Calculated properties

When interstitial F in a-InGaZnO4 cooled at a rate of 3 K ps⁻¹ (charge -1, as a fluoride ion, with F bonded to Zn at 1.96 Å, Zn at 2.02 Å, Ga at 2.28 Å) is calculated with r2SCAN (remark: a learned potential made the glass), the highest harmonic vibrational frequency of the defect atoms (host fixed) is 462 cm-1 and the QTAIM charge of that F atom is -0.80 e.